First-principles data

VNiAs (space group Pnma) | DFT (r2SCAN) | volume 13.2 A^3/atom
Rb3CuCl4 (space group Pmn21) | r2SCAN+rVV10 | volume 35.5 A^3/atom
Ba₄Ag₃Au (space group Pmm2) | DFT (r2SCAN) | volume 35.6 A^3/atom
C₁₆H₁₆O₃ (space group P1̄) | r2SCAN+rVV10 | volume 9.0 A^3/atom
KSrUBr₆ (space group P3̄1c) | r2SCAN+U | volume 40.1 A^3/atom
KAuPSe₂S (space group C2/m) | r2SCAN+rVV10 | volume 25.9 A^3/atom
CaAg₂Sn₂ (space group C2/m) | DFT (r2SCAN) | volume 24.5 A^3/atom
Cu3AuIn (space group Imma) | DFT (r2SCAN) | volume 14.7 A^3/atom
Ba₁₃Sn₈Si₆P₂₂ (space group I4̄2m) | r2SCAN+rVV10 | volume 27.1 A^3/atom
VCoNi₆ (space group Amm2) | DFT (r2SCAN) | volume 10.8 A^3/atom
Nb₄NiGe (space group P4/mcc) | DFT (r2SCAN) | volume 16.3 A^3/atom
ScMgCu₂Ga₂ (space group P3̄m1) | DFT (r2SCAN) | volume 16.0 A^3/atom
MgMoRh₆ (space group P4/mmm) | DFT (r2SCAN) | volume 14.1 A^3/atom
C₁₆H₂₀S₂Si₂ (space group P2₁/c) | r2SCAN+rVV10 | volume 10.6 A^3/atom
SrRh₆Sb₄ (space group P6̄m2) | DFT (r2SCAN) | volume 18.4 A^3/atom
Mn₂RhS₄ (space group C2/m) | DFT (r2SCAN) | volume 16.8 A^3/atom
Sr2MgHfS5 (space group Cmc21) | DFT (r2SCAN) | volume 23.6 A^3/atom
Mo₃CrGa₂C₂ (space group P3m1) | DFT (r2SCAN) | volume 12.9 A^3/atom
Ba₂Pd₃ (space group Cmce) | DFT (r2SCAN) | volume 25.5 A^3/atom
MnSc₂TiO₆ (space group R3) | r2SCAN+U | volume 11.3 A^3/atom
RbTlS (space group P3m1) | r2SCAN+rVV10 | volume 33.3 A^3/atom
MnGa₅ (space group I4/mcm) | DFT (r2SCAN) | volume 16.9 A^3/atom
Na₂PmHoSe₄ (space group P2/m) | r2SCAN+rVV10 | volume 25.6 A^3/atom
Cs₂K₃AuP₂ (space group P6₃/mmc) | r2SCAN+rVV10 | volume 34.9 A^3/atom